DFT results

r2SCAN run on N,H-codoped polar orthorhombic HfO2 (Pca2_1) with N on 3.12% and H on 3.12% of the anion sites, unstressed, Hf32O60N2H2 simulation cell, polarization switching of 32 f.u. along the lowest unconstrained path identified (remark: not checked against measurements) finished: activation barrier for ferroelectric switching = 63.2 meV per formula unit